{"formula": "monoclinic MoZr2HfC4", "sg": "Cm", "xc": "PET-OMAD-S (machine-learned potential)", "formation energy from the elements [eV per atom]": -0.7}
{"formula": "hexagonal Al2GaN3", "sg": "P6_3mc", "case": "neutral N vacancy defect (next to 1 Al and 3 Ga), calculated in a cell of 48 atoms", "xc": "DFT (PBE)", "average displacement of first-nearest-neighbor atoms away from the defect site [Å]": -0.066, "largest displacement magnitude among host-lattice atoms [Å]": 0.090}
{"formula": "trigonal ordered Ge0.125Si0.875", "sg": "P3m1", "case": "Sb at the Ge position, 1 out of 4", "xc": "SevenNet-0 (machine-learned potential)", "substitution energy [eV]": 0.5}
{"formula": "tetragonal ordered Ge0.5Si2.5N4", "sg": "I-4", "case": "neutral Si vacancy defect (site 1 of 2), 28-atom cell, μ_i = μ_i(pure element)", "xc": "SevenNet-0 (machine-learned potential)", "formation energy E_f [eV]": 10.3}
{"formula": "orthorhombic Sn2SiGe3", "sg": "Imm2", "xc": "PBE+rVV10L", "remark": "doubtful", "electronic density of states near the Fermi level (within about 0.2 eV) [states/eV per atom]": 0.055}
{"formula": "orthorhombic Ga3AsSb2(010) surface", "sg": "Imm2", "case": "film 12.9 angstroms in thickness", "xc": "DFT (PBE)", "computed band gap [eV]": 0.3}
{"formula": "In2CS", "sg": "R3m", "case": "(11-20) surface, 7.7 Å film", "xc": "PBE0", "ionization potential (IP) [eV]": 5.6}
{"formula": "Zr2SSe3", "sg": "Cm", "case": "sheet, 1 layer", "xc": "rev-vdW-DF2", "ionization potential (IP) [eV]": 5.8}
{"formula": "In3Sr", "sg": "P63/mmc", "case": "(0001) surface, 7.5 Å film", "xc": "DFT (PBEsol)", "remark": "doubtful", "electronic density of states near the Fermi level (within about 0.2 eV) [states/eV per atom]": 0.527}
{"formula": "rhombohedral MoSeTe", "sg": "R3m", "case": "atomically thin sheet, layer count 2", "xc": "PBE+D3(BJ)", "computed band gap [eV]": 0.8}
{"formula": "hexagonal WTaTe4", "sg": "P-6m2", "case": "Sb at the W position, 1 out of 4", "xc": "DFT (r2SCAN)", "remark": "doubtful", "electronic density of states near the Fermi level (within about 0.4 eV) [states/eV per atom]": 0.567}
{"formula": "Pd2Co3", "case": "slab model of the (001) surface, thickness ≈ 8 Å, indexed as {210} in the underlying cubic cell, Ni substituted for the outermost Pd", "xc": "DFT (PBEsol)", "electronic density of states near the Fermi level (within about 0.2 eV) [states/eV per atom]": 1.368, "spin polarization near E_F [%]": -76.89, "maximum spin magnetic moment on a single atom [μ_B]": 1.869}